Calculated properties

* β-Ga2O3(010), hydroxylated, terminal OH 5.8 nm⁻², bridging OH 5.8 nm⁻², reaction O-H* + MgCp2 → O-Mg(C5H5)* + CpH (first ligand exchange), 1.37 nm² surface cell: transition-state theory on HSE06-D3(BJ)//r2SCAN+rVV10 (remark: r2SCAN+rVV10 missed its lab check on barriers; a higher saddle may lie on the way; the products lie above the transition state) log10 of the rate constant of crossing the barrier in s⁻¹ (from the adsorbed state, 100 °C) 9.5, log10 of the rate constant of crossing the barrier in s⁻¹ (from the adsorbed state, 200 °C) 10.2, log10 of the rate constant of crossing the barrier in s⁻¹ (from the adsorbed state, 300 °C) 10.6, log10 of the rate constant of crossing the barrier in s⁻¹ (from the adsorbed state, 400 °C) 10.9
* one nickel atom replacing aluminum in the outermost plane of the aluminum-terminated (110) face of gamma-TiAl, (hkl) based on the 4-atom cell: rev-vdW-DF2 height of Ni above the clean surface's top atoms -0.33 Å, displacement of Ni from the lattice site 0.33 Å, distance from Ni to the nearest Al 2.43 Å, distance from Ni to the nearest Ti 2.63 Å, Bader charge of Ni -1.21 e, largest displacement of a host atom 0.11 Å
* reaction Rh(CH2CHCHCH2)* + O* → Rh(CH2CHCCH2)* + OH* on the Rh(211) surface: RPBE//rev-vdW-DF2 (remark: this method puts whole depositions too far uphill) reaction energy (each species adsorbed separately) 0.11 eV
* low-density non-crystalline InGaZnO4 (mass density 4.75 g/cm³), O atom (bonded to 3 In; 3.35 Å from the defect) at interstitial H (charge -1; as a hydroxyl; nearest metals Zn at 2.5 Å, In at 2.7 Å, In at 2.7 Å, Ga at 2.9 Å and Ga at 3.6 Å): HSE06 on r2SCAN geometries (remark: such values missed their lab check; a learned potential made the glass; it may ionize in a larger cell; metals trap two of the electrons, and in HSE06 such forms are almost never as stable as charge +1) quadrupole coupling C_Q of ¹⁷O 5.94 MHz
* monoclinic HfO2, Ti_{i}, M_tot = 0 μ_B at q = +2, M_tot = 1 μ_B at q = +1: HISS (remark: the spin is unsure; a lower electronic state was found) mass-weighted displacement ΔQ between the charge states (+2/+1) 1.84 amu^½ Å, largest displacement of an atom between the charge states (+2/+1) 0.13 Å
* anatase TiO2:Zr (4 Zr_Ti per 8 f.u.), one quasirandom arrangement, vanishing stress tensor, sp. gr. P21: r2SCAN+rVV10 (remark: not checked against measurements) mean bond length of Zr 2.073 Å, effective coordination number of Zr 5.9, mean bond length of Ti 1.960 Å, effective coordination number of Ti 5.8
* Si(111), with one H on each top Si atom, etch step (*Si)SiCl3 + Cl(g) → *Si• + SiCl4(g) (Cl• breaking the last Si-Si back bond), 1.15 nm² cell: rev-vdW-DF2//r2SCAN+rVV10 (remark: r2SCAN+rVV10 missed its lab check on barriers; a barrierless path may exist; a lower path may exist; semilocal DFT tends to lower or remove radicals' barriers; the saddle covers only part of the step; the saddle may be that of another motion; without the halogen atom's spin-orbit coupling) transition-state energy (relative to the separated reactants) -0.45 eV
* α-cristobalite SiO2(101) surface with 4.9 OCH3/nm², band of the umbrella of CH3 bonded to O (mixed with the antisymmetric deformation of CH3 bonded to O; 8 modes per cell), cell area 1.6 nm²: rev-vdW-DF2 (remark: not checked against measurements) infrared intensity (per cell, field normal to the surface) 1.1 km/mol
* a-Si3N4 with an areal density of 4.3 per nm² for NH2 and 4.3 per nm² for NH, reaction N-H* + Mo(NtBu)2(NMe2)2 → N-Mo(NtBu)2(NMe2)* + HNMe2 (Mo(NtBu)2(NMe2)2 = bis(tert-butylimido)bis(dimethylamido)molybdenum) at a full inhibitor layer of acetic acid (bound by AcOH + NH2* → C2H3O2* + NH3; 4.3 per nm²), 1.16 nm² supercell: rev-vdW-DF2//r2SCAN+rVV10 (remark: not checked against measurements; an unconfirmed saddle; crowded by its periodic images; its edge-sharing tetrahedra may be unusually reactive; one patch of a glass that a learned potential made; the slab has a lower form) activation barrier (from the adsorbed state) 2.35 eV
* amorphous Al2O3 with 7.2 OH per nm², reaction C6H5S* + H* → PhSH at a full inhibitor layer of benzenethiol (bound by PhSH + OH* → C6H5S* + H2O; 2.7 per nm²), 1.11 nm² cell: transition-state theory on optB88-vdW//r2SCAN+rVV10 (remark: r2SCAN+rVV10 missed its lab check on layers' densities and losses; one patch of a glass that a learned potential made; other bonds change too; the reference surface relaxed to a lower form; the slab has a lower form) Arrhenius activation energy of desorption of the gaseous product (250 °C) 0.83 eV, log10 of the rate constant of desorption of the gaseous product in s⁻¹ (250 °C) 9.4
* CH3_ad on N-term. ε-TaN(10-11): optB88-vdW//rev-vdW-DF2 (remark: the same calculation in rev-vdW-DF2 missed its lab check on binding energies) harmonic free energy of adsorption at 10 Pa (200 °C) -1.59 eV, harmonic free energy of adsorption at 10 Pa (300 °C) -1.36 eV, harmonic free energy of adsorption at 10 Pa (400 °C) -1.13 eV
* reaction MoO2I2(g) + 2 N2H4(g) → Mo(s) + 2 H2(g) + 2 N2(g) + 2 H2O(g) + 2 I(g): RPBE//rev-vdW-DF2 (remark: this method missed its lab check, putting depositions too far uphill) electronic reaction energy 2.09 eV, reaction free energy with each gas at 1 bar (200 °C) -1.40 eV, reaction free energy with each gas at 1 bar (300 °C) -2.00 eV, reaction free energy with each gas at 1 bar (400 °C) -2.61 eV
* the reaction CHOH* → CH* + OH* on Si-terminated Mo3Si(110): RPBE//rev-vdW-DF2 activation barrier from the adsorbed reactant 0.40 eV
* a free-standing (001) film of 4 cation layers cut from polar orthorhombic (Pca21) ZrO2, polar axis c, with 2 H2O taken up on each face and 1 × (H⁺ taken off on the positive face and H⁺ added on the negative face) per 27 Å² cell: r2SCAN+rVV10 (remark: not checked against measurements; sensitive to the arrangement of H; the k-mesh can miss a band edge) ionisation energy (polarization's positive face) 6.06 eV, ionisation energy (polarization's negative face) 5.66 eV, electron affinity (polarization's positive face) 1.65 eV, electron affinity (polarization's negative face) 1.25 eV, calculated band gap (counting any surface states) 4.41 eV
* aqueous cleavage of the Si-O bond of Si(OH)2-O in the ring Si(OH)2O(Si(OH)2O)3 (a cluster model of SiO2) by HF, extra explicit waters: 3, etchant: 1 M, mechanism: associative: ωB97M-V/SMD//B3LYP-D4 (remark: this method missed its lab check; in ωB97M-V/SMD it lies below a neighboring minimum, so is no barrier from that side) Gibbs energy of the second transition state relative to the separated reactants (H transfer, 25 °C) 27.7 kJ/mol, Gibbs energy of the third transition state relative to the separated reactants (H transfer, 25 °C) 32.8 kJ/mol
* bare ruthenium(0001), reaction Hf(NMe2)4 → C8H23HfN4* + H* (by C-H scission; Hf(NMe2)4 = tetrakis(dimethylamido)hafnium) at a full inhibitor layer of trichloro(propyl)silane (bound by Si(nPr)Cl3 → SiC3H7Cl* + 2 Cl*; 1.3 per nm²), 1.57 nm² supercell: r2SCAN+rVV10 (remark: not checked against measurements) transition-state energy (relative to the separated reactants) -1.40 eV, activation barrier (from the adsorbed state) 0.43 eV, shift of the transition-state energy by the inhibitor (inhibited less uninhibited surface, each at its best site) 2.18 eV, reaction energy (from the separated reactants to the adsorbed products) -2.25 eV